According to HSE06+D3(BJ), S2Se5TeZr4 (P1) (remark: doubtful: it includes the strain energy of another functional's geometry) has a mixing energy relative to Zr2SSe3 and Zr2STe3 in the Cm structure of 6.797 meV per atom.